Calculated properties

* AgAuTlBiCl6 [R3, No. 146]: SG4 (remark: doubtful: it includes the strain energy of another functional's geometry) energy of mixing from Ag2TlBiCl6 and Au2TlBiCl6 in the R3 structure 6.777 meV/atom